Crystal; Symmetry; Functional; Result
Mn₃Ag₂Cu; P3m1, #156; PET-OMat-S (machine-learned potential); "stiffness matrix element C44 30.21 GPa; polycrystalline Poisson's ratio ν (Hill average) 0.312; polycrystalline longitudinal elastic wave velocity vl 3.979 km s⁻¹; polycrystalline shear wave velocity 2.079 km s⁻¹; Debye temperature from elastic constants 282.6 K"
Co₂Ni₃Al₅; Cmmm, #65; r2SCAN meta-GGA; calculated energy gap 0.00 eV